Ca2ZrMnO6 [Fm-3m], on the lattice of Sr2ZrMnO6 | r²SCAN | lowest optical-branch frequency at the BZ center (negative for an imaginary mode): -193.5 1/cm
Y4S4TeSe [C2/m] | PET-OMat-S (machine-learned potential) | G_VRH: 23.20 GPa | isotropic Young's modulus in the Voigt–Reuss–Hill (VRH) scheme: 59.60 GPa | highest Γ-point phonon frequency of the simulation cell: 307.9 1/cm | mixing enthalpy with respect to Immm Y2S2Se and Immm Y2S2Te: 10.89 meV/atom | Poisson's ratio (Voigt–Reuss–Hill average): 0.284 | longitudinal sound speed in the polycrystalline material: 4.424 km s⁻¹
Ag2CdTiS2Te2 [Fmm2] | PBEsol (remark: without LO-TO splitting) | highest Γ-point phonon frequency: 396 1/cm
zinc titanium nitride [I-42d] | LDA | hole effective mass (harmonic mean over directions): 0.936 m_0